Compound; Space group; System; Theory; Frequency below which heat is carried in 100 nm grains (50%) [cm-1]; Frequency below which heat is carried in 100 nm grains (90%) [cm-1]
BiCuO2; P2_1/m; calculated at 300 K; r2SCAN+rVV10; 49; 206
BaMn(PO4)2; P-3; calculated at 300 K; r2SCAN+U; 113; 407
Y2VO4(PO4); I-4m2; at 600 K; DFT-r2SCAN; 89; 210
CoAl2Cr3S8; R3m; calculated at 300 K; DFT-r2SCAN; 84; 195